Calculated properties

crystal  space group  theory  remark  linear electrooptic coefficient r22 (ionic term) [pm/V]  linear electrooptic coefficient r33 (ionic term) [pm/V]  linear electrooptic coefficient r51 (ionic term) [pm/V]  linear electrooptic coefficient r13 (ionic term) [pm/V]
WNb$_2$Ba$_4$O$_{12}$  R3m  r2SCAN  signs depend on the cell's orientation  3.13  1.43  1.68  0.40